According to r2SCAN molecular dynamics, a primary knock-on silicon atom in disilicon dinitride oxide (Si₂N₂O) (sinoite structure, c < b < a, PKA bonded to 3 N and 1 O, 200-atom cell, 0 K, recoil along [-1 -0.34 0.94], 36° from the nearest bond direction, impact parameter 0.9 Å to the N atom 3.8 Å ahead) (remark: this method missed its lab check in oxides; from the kinematics of one head-on collision with a free atom) has a minimum incident H ion energy to transfer the threshold displacement energy (any surviving defect) of 232 eV, a minimum incident He ion energy to transfer the threshold displacement energy (any surviving defect) of 71.2 eV, a minimum incident B ion energy to transfer the threshold displacement energy (any surviving defect) of 38.7 eV, a minimum incident F ion energy to transfer the threshold displacement energy (any surviving defect) of 32.3 eV, a minimum incident Ar ion energy to transfer the threshold displacement energy (any surviving defect) of 32.1 eV and a minimum incident As ion energy to transfer the threshold displacement energy (any surviving defect) of 39.2 eV.